First-principles data

When Li3As (space group I4/mmm, No. 139) (on the lattice of Li3Sb) is calculated with revPBE+D3(BJ) (remark: without LO-TO splitting), the highest zone-center phonon frequency is 374 cm-1. When CoIrNi2Si4 (space group Pm, No. 6) is calculated with GFN1-xTB (tight binding) (remark: doubtful: it relaxed to a cell whose proportions differ from the given one's by over 8%; without LO-TO splitting), the highest zone-center phonon frequency is 368 cm-1. We ran PET-OMAD-S+D3(BJ) (machine-learned potential) on InGaSeTe (space group R3m, No. 160) (+3% biaxial strain in the (0001) plane) (remark: without LO-TO splitting) and found that its highest zone-center phonon frequency is 246 cm-1. We ran rVV10 on Pb2Ga2Te5 (space group P-3m1, No. 164) (remark: without LO-TO splitting) and found that its highest zone-center phonon frequency is 131 cm-1.